At the r2SCAN level, rhombohedral CuNO3 (R-3c, rhombohedral) shows a mean electron effective mass of 1.38 m_e.
At the SCAN+rVV10 level, In4BSb5 (Imm2) shows a density of states within about 0.2 eV of the Fermi level of 0.048 states/eV per atom.